Relaxed structures from a DFT study of the reaction O2 → O* + O* (dissociative adsorption) on bare Pt(111)

They can include metastable forms and reference structures, such as a clean host or a free molecule. Learned potentials proposed many of the starting structures, and made any amorphous part.

A slab (O2Pt64), relaxed in r2SCAN+rVV10 with the first 32 atoms held:
66
Lattice="11.1024 0 0 -5.5512 9.615 0 0 0 22.5" pbc="T T F"
Pt 0 1.603 6
Pt 2.776 1.603 6
Pt 5.551 1.603 6
Pt 8.327 1.603 6
Pt -1.388 4.006 6
Pt 1.388 4.006 6
Pt 4.163 4.006 6
Pt 6.939 4.006 6
Pt -2.776 6.41 6
Pt 0 6.41 6
Pt 2.776 6.41 6
Pt 5.551 6.41 6
Pt -4.163 8.814 6
Pt -1.388 8.814 6
Pt 1.388 8.814 6
Pt 4.163 8.814 6
Pt 1.388 0.801 8.266
Pt 4.163 0.801 8.266
Pt 6.939 0.801 8.266
Pt 9.715 0.801 8.266
Pt 0 3.205 8.266
Pt 2.776 3.205 8.266
Pt 5.551 3.205 8.266
Pt 8.327 3.205 8.266
Pt -1.388 5.609 8.266
Pt 1.388 5.609 8.266
Pt 4.163 5.609 8.266
Pt 6.939 5.609 8.266
Pt -2.776 8.012 8.266
Pt 0 8.012 8.266
Pt 2.776 8.012 8.266
Pt 5.551 8.012 8.266
Pt -0.009 0.024 10.5
Pt 2.785 0.024 10.5
Pt 5.558 0.009 10.492
Pt 8.319 0.009 10.492
Pt -1.394 2.418 10.503
Pt 1.388 2.425 10.508
Pt 4.169 2.418 10.503
Pt -2.785 4.83 10.534
Pt 0.001 4.828 10.501
Pt 2.774 4.829 10.501
Pt 5.56 4.83 10.534
Pt -4.163 7.235 10.503
Pt 1.387 7.228 10.5
Pt 6.939 2.459 10.558
Pt -1.425 7.208 10.569
Pt 4.2 7.208 10.569
Pt 5.525 1.585 12.797
Pt 8.352 1.584 12.796
Pt 0.006 1.662 12.799
Pt 2.769 1.662 12.799
Pt 6.939 3.873 12.833
Pt -1.371 4.047 12.757
Pt 1.388 4.049 12.799
Pt 4.146 4.048 12.756
Pt -2.727 6.544 12.827
Pt 0.025 6.451 12.801
Pt 2.75 6.451 12.801
Pt 5.502 6.544 12.827
Pt 1.387 8.839 12.808
Pt -4.164 8.925 12.757
Pt -1.363 8.896 12.803
Pt 4.138 8.896 12.802
O 6.939 6.128 14.337
O 6.938 4.767 14.617

A slab (O2Pt64, net moment 2.1 μB), relaxed in r2SCAN+rVV10 with the first 32 atoms held:
66
Lattice="11.1024 0 0 -5.5512 9.615 0 0 0 22.5" pbc="T T F"
Pt 0 1.603 6
Pt 2.776 1.603 6
Pt 5.551 1.603 6
Pt 8.327 1.603 6
Pt -1.388 4.006 6
Pt 1.388 4.006 6
Pt 4.163 4.006 6
Pt 6.939 4.006 6
Pt -2.776 6.41 6
Pt 0 6.41 6
Pt 2.776 6.41 6
Pt 5.551 6.41 6
Pt -4.163 8.814 6
Pt -1.388 8.814 6
Pt 1.388 8.814 6
Pt 4.163 8.814 6
Pt 1.388 0.801 8.266
Pt 4.163 0.801 8.266
Pt 6.939 0.801 8.266
Pt 9.715 0.801 8.266
Pt 0 3.205 8.266
Pt 2.776 3.205 8.266
Pt 5.551 3.205 8.266
Pt 8.327 3.205 8.266
Pt -1.388 5.609 8.266
Pt 1.388 5.609 8.266
Pt 4.163 5.609 8.266
Pt 6.939 5.609 8.266
Pt -2.776 8.012 8.266
Pt 0 8.012 8.266
Pt 2.776 8.012 8.266
Pt 5.551 8.012 8.266
Pt -1.374 2.408 10.496
Pt 1.392 2.41 10.501
Pt 4.174 2.398 10.531
Pt 6.947 2.399 10.504
Pt -0.013 4.818 10.5
Pt 2.766 4.814 10.483
Pt 5.562 4.802 10.532
Pt -4.159 7.211 10.51
Pt -1.391 7.214 10.503
Pt 1.372 7.218 10.5
Pt 4.16 7.206 10.501
Pt -5.544 9.612 10.508
Pt -2.772 9.612 10.51
Pt 2.779 9.602 10.496
Pt 5.553 0.04 10.578
Pt 8.293 4.787 10.578
Pt 8.395 1.565 12.738
Pt 4.091 4.05 12.741
Pt 0.018 1.595 12.792
Pt 2.757 1.601 12.781
Pt -1.353 4.005 12.794
Pt 1.374 4.013 12.788
Pt -2.762 6.427 12.806
Pt -0.003 6.413 12.799
Pt 2.765 6.421 12.788
Pt 5.545 6.43 12.781
Pt -4.155 8.811 12.8
Pt -1.394 8.796 12.806
Pt 1.408 8.787 12.794
Pt 4.181 8.805 12.792
Pt 5.567 1.594 12.871
Pt 6.956 4 12.872
O 5.874 2.254 14.758
O 6.553 3.394 14.759

A slab (O2Pt64), relaxed in r2SCAN+rVV10 with the first 32 atoms held:
66
Lattice="11.1024 0 0 -5.5512 9.615 0 0 0 22.5" pbc="T T F"
Pt 0 1.603 6
Pt 2.776 1.603 6
Pt 5.551 1.603 6
Pt 8.327 1.603 6
Pt -1.388 4.006 6
Pt 1.388 4.006 6
Pt 4.163 4.006 6
Pt 6.939 4.006 6
Pt -2.776 6.41 6
Pt 0 6.41 6
Pt 2.776 6.41 6
Pt 5.551 6.41 6
Pt -4.163 8.814 6
Pt -1.388 8.814 6
Pt 1.388 8.814 6
Pt 4.163 8.814 6
Pt 1.388 0.801 8.266
Pt 4.163 0.801 8.266
Pt 6.939 0.801 8.266
Pt 9.715 0.801 8.266
Pt 0 3.205 8.266
Pt 2.776 3.205 8.266
Pt 5.551 3.205 8.266
Pt 8.327 3.205 8.266
Pt -1.388 5.609 8.266
Pt 1.388 5.609 8.266
Pt 4.163 5.609 8.266
Pt 6.939 5.609 8.266
Pt -2.776 8.012 8.266
Pt 0 8.012 8.266
Pt 2.776 8.012 8.266
Pt 5.551 8.012 8.266
Pt 0 0.043 10.513
Pt 2.779 0.028 10.503
Pt 5.551 0.022 10.491
Pt 8.324 0.028 10.503
Pt -1.384 2.438 10.51
Pt 1.385 2.437 10.51
Pt 4.162 2.433 10.512
Pt 6.941 2.433 10.512
Pt 0 4.843 10.505
Pt 5.551 4.84 10.492
Pt -4.181 7.249 10.546
Pt -1.391 7.236 10.493
Pt 1.391 7.236 10.493
Pt 4.18 7.249 10.545
Pt 2.801 4.819 10.557
Pt 8.302 4.819 10.557
Pt 5.551 1.64 12.757
Pt 0 1.693 12.809
Pt 2.768 1.68 12.791
Pt 8.334 1.681 12.79
Pt -1.368 4.089 12.801
Pt 1.368 4.089 12.801
Pt 4.142 4.109 12.822
Pt 6.96 4.11 12.821
Pt -2.732 6.522 12.782
Pt 0 6.496 12.798
Pt 2.732 6.522 12.782
Pt 5.552 6.56 12.838
Pt -4.147 8.935 12.803
Pt -1.383 8.899 12.794
Pt 1.384 8.898 12.794
Pt 4.148 8.934 12.803
O 5.549 4.415 14.456
O 5.549 5.775 14.686

A slab (O2Pt64, net moment 2 μB), relaxed in r2SCAN+rVV10 with the first 32 atoms held:
66
Lattice="11.1024 0 0 -5.5512 9.615 0 0 0 22.5" pbc="T T F"
Pt 0 1.602 6
Pt 2.776 1.602 6
Pt 5.551 1.602 6
Pt 8.327 1.602 6
Pt -1.388 4.006 6
Pt 1.388 4.006 6
Pt 4.163 4.006 6
Pt 6.939 4.006 6
Pt -2.776 6.41 6
Pt 0 6.41 6
Pt 2.776 6.41 6
Pt 5.551 6.41 6
Pt -4.163 8.814 6
Pt -1.388 8.814 6
Pt 1.388 8.814 6
Pt 4.163 8.814 6
Pt 1.388 0.801 8.266
Pt 4.163 0.801 8.266
Pt 6.939 0.801 8.266
Pt 9.715 0.801 8.266
Pt 0 3.205 8.266
Pt 2.776 3.205 8.266
Pt 5.551 3.205 8.266
Pt 8.327 3.205 8.266
Pt -1.388 5.609 8.266
Pt 1.388 5.609 8.266
Pt 4.163 5.609 8.266
Pt 6.939 5.609 8.266
Pt -2.776 8.012 8.266
Pt 0 8.012 8.266
Pt 2.776 8.012 8.266
Pt 5.551 8.012 8.266
Pt 5.568 0.007 10.5
Pt 8.331 0.003 10.503
Pt 11.099 -0.001 10.509
Pt 1.382 2.4 10.507
Pt 4.161 2.391 10.495
Pt 9.713 2.401 10.509
Pt -0.003 4.814 10.501
Pt 2.763 4.812 10.495
Pt 5.544 4.803 10.504
Pt 8.317 4.802 10.532
Pt -1.377 7.217 10.482
Pt 1.402 7.222 10.5
Pt 6.928 7.205 10.532
Pt -2.771 9.609 10.501
Pt 6.939 2.443 10.577
Pt 4.197 7.191 10.577
Pt 4.097 3.968 12.737
Pt -2.7 6.454 12.741
Pt -0.006 1.599 12.799
Pt 2.761 1.593 12.791
Pt 5.534 1.576 12.793
Pt 8.336 1.585 12.805
Pt -1.366 4.004 12.78
Pt 1.372 3.998 12.791
Pt 0.016 6.416 12.787
Pt 2.744 6.408 12.794
Pt -4.154 8.834 12.78
Pt -1.374 8.824 12.787
Pt 1.394 8.817 12.798
Pt 4.153 8.83 12.806
Pt 6.926 3.998 12.872
Pt 5.538 6.403 12.872
O 6.614 4.654 14.757
O 5.945 5.801 14.758

A slab (O2Pt64), relaxed in r2SCAN+rVV10 with the first 32 atoms held:
66
Lattice="11.1024 0 0 -5.5512 9.615 0 0 0 22.5" pbc="T T F"
Pt 0 1.603 6
Pt 2.776 1.603 6
Pt 5.551 1.603 6
Pt 8.327 1.603 6
Pt -1.388 4.006 6
Pt 1.388 4.006 6
Pt 4.163 4.006 6
Pt 6.939 4.006 6
Pt -2.776 6.41 6
Pt 0 6.41 6
Pt 2.776 6.41 6
Pt 5.551 6.41 6
Pt -4.163 8.814 6
Pt -1.388 8.814 6
Pt 1.388 8.814 6
Pt 4.163 8.814 6
Pt 1.388 0.801 8.266
Pt 4.163 0.801 8.266
Pt 6.939 0.801 8.266
Pt 9.715 0.801 8.266
Pt 0 3.205 8.266
Pt 2.776 3.205 8.266
Pt 5.551 3.205 8.266
Pt 8.327 3.205 8.266
Pt -1.388 5.609 8.266
Pt 1.388 5.609 8.266
Pt 4.163 5.609 8.266
Pt 6.939 5.609 8.266
Pt -2.776 8.012 8.266
Pt 0 8.012 8.266
Pt 2.776 8.012 8.266
Pt 5.551 8.012 8.266
Pt 5.556 0.026 10.533
Pt -1.385 2.403 10.496
Pt 1.392 2.406 10.502
Pt 4.175 2.409 10.518
Pt 0.007 4.813 10.494
Pt 2.802 4.797 10.539
Pt 5.559 4.803 10.541
Pt -1.407 7.194 10.533
Pt 1.385 7.214 10.489
Pt 4.187 7.194 10.539
Pt 6.94 7.199 10.518
Pt -2.768 9.611 10.498
Pt 2.775 9.607 10.494
Pt 5.552 9.61 10.502
Pt 6.942 2.427 10.551
Pt 8.308 4.795 10.551
Pt 5.539 1.461 12.837
Pt 8.379 1.548 12.77
Pt 0.013 1.596 12.794
Pt 2.749 1.589 12.772
Pt -1.313 3.99 12.77
Pt 1.367 4.004 12.801
Pt 4.05 4.055 12.838
Pt 0.035 6.407 12.804
Pt 2.727 6.439 12.796
Pt -2.659 6.493 12.837
Pt 5.454 6.485 12.839
Pt -4.164 8.846 12.772
Pt -1.371 8.805 12.799
Pt 1.409 8.786 12.804
Pt 4.156 8.835 12.801
Pt 7.066 3.934 12.881
O 5.484 3.145 13.933
O 6.958 5.697 13.933

A slab (O2Pt64), relaxed in r2SCAN+rVV10 with the first 32 atoms held:
66
Lattice="11.1024 0 0 -5.5512 9.615 0 0 0 22.5" pbc="T T F"
Pt 0 1.603 6
Pt 2.776 1.603 6
Pt 5.551 1.603 6
Pt 8.327 1.603 6
Pt -1.388 4.006 6
Pt 1.388 4.006 6
Pt 4.163 4.006 6
Pt 6.939 4.006 6
Pt -2.776 6.41 6
Pt 0 6.41 6
Pt 2.776 6.41 6
Pt 5.551 6.41 6
Pt -4.163 8.814 6
Pt -1.388 8.814 6
Pt 1.388 8.814 6
Pt 4.163 8.814 6
Pt 1.388 0.801 8.266
Pt 4.163 0.801 8.266
Pt 6.939 0.801 8.266
Pt 9.715 0.801 8.266
Pt 0 3.205 8.266
Pt 2.776 3.205 8.266
Pt 5.551 3.205 8.266
Pt 8.327 3.205 8.266
Pt -1.388 5.609 8.266
Pt 1.388 5.609 8.266
Pt 4.163 5.609 8.266
Pt 6.939 5.609 8.266
Pt -2.776 8.012 8.266
Pt 0 8.012 8.266
Pt 2.776 8.012 8.266
Pt 5.551 8.012 8.266
Pt 8.331 0.031 10.531
Pt 1.386 2.41 10.496
Pt 4.165 2.401 10.498
Pt 6.941 2.408 10.505
Pt 9.707 2.404 10.518
Pt -2.773 4.812 10.534
Pt -0.023 4.789 10.541
Pt 2.768 4.806 10.491
Pt -1.394 7.196 10.522
Pt 1.393 7.215 10.49
Pt 4.172 7.193 10.522
Pt 6.93 7.21 10.525
Pt -5.539 9.609 10.526
Pt -2.791 9.611 10.53
Pt 0.002 9.611 10.489
Pt 5.57 4.804 10.568
Pt 8.323 1.495 12.841
Pt 0.022 1.606 12.769
Pt 2.777 1.617 12.792
Pt 5.518 1.587 12.773
Pt 1.412 4.011 12.798
Pt 4.11 3.994 12.789
Pt 6.837 4.023 12.81
Pt -1.287 4.057 12.849
Pt 0.042 6.437 12.788
Pt 2.751 6.4 12.796
Pt -2.708 6.459 12.829
Pt -1.35 8.847 12.784
Pt 1.379 8.785 12.794
Pt 4.139 8.789 12.785
Pt 5.445 6.391 12.931
Pt -4.165 8.888 12.908
O 8.326 3.204 13.926
O 6.932 7.2 14.03

A slab (O2Pt64), relaxed in r2SCAN+rVV10 with the first 32 atoms held:
66
Lattice="11.1024 0 0 -5.5512 9.615 0 0 0 22.5" pbc="T T F"
Pt 0 1.602 6
Pt 2.776 1.602 6
Pt 5.551 1.602 6
Pt 8.327 1.602 6
Pt -1.388 4.006 6
Pt 1.388 4.006 6
Pt 4.163 4.006 6
Pt 6.939 4.006 6
Pt -2.776 6.41 6
Pt 0 6.41 6
Pt 2.776 6.41 6
Pt 5.551 6.41 6
Pt -4.163 8.814 6
Pt -1.388 8.814 6
Pt 1.388 8.814 6
Pt 4.163 8.814 6
Pt 1.388 0.801 8.266
Pt 4.163 0.801 8.266
Pt 6.939 0.801 8.266
Pt 9.715 0.801 8.266
Pt 0 3.205 8.266
Pt 2.776 3.205 8.266
Pt 5.551 3.205 8.266
Pt 8.327 3.205 8.266
Pt -1.388 5.609 8.266
Pt 1.388 5.609 8.266
Pt 4.163 5.609 8.266
Pt 6.939 5.609 8.266
Pt -2.776 8.012 8.266
Pt 0 8.012 8.266
Pt 2.776 8.012 8.266
Pt 5.551 8.012 8.266
Pt 0 0.004 10.495
Pt 2.783 0.004 10.494
Pt 8.319 0.004 10.493
Pt 1.392 2.407 10.502
Pt 4.166 2.433 10.538
Pt 6.936 2.433 10.538
Pt 9.71 2.407 10.502
Pt 0 4.817 10.497
Pt 2.785 4.816 10.518
Pt 5.551 4.817 10.539
Pt 8.317 4.816 10.517
Pt -1.413 7.204 10.532
Pt 1.412 7.203 10.532
Pt 0 9.612 10.489
Pt 4.184 7.202 10.55
Pt 6.918 7.203 10.55
Pt 5.55 1.547 12.795
Pt -0.001 1.619 12.793
Pt 2.761 1.588 12.8
Pt 8.34 1.587 12.8
Pt 4.148 3.886 12.836
Pt 6.954 3.886 12.836
Pt -1.362 3.991 12.771
Pt 1.361 3.992 12.771
Pt -0.001 6.43 12.798
Pt -2.647 6.471 12.836
Pt 2.646 6.471 12.836
Pt -1.375 8.847 12.803
Pt 1.373 8.847 12.803
Pt -4.142 8.889 12.769
Pt 4.141 8.888 12.769
Pt 5.552 6.558 12.88
O 4.077 5.582 13.931
O 7.025 5.582 13.932
